AM05 run on Mg₄S₂SeTe (C2/m) finished: calculated bandgap energy = 0.90 eV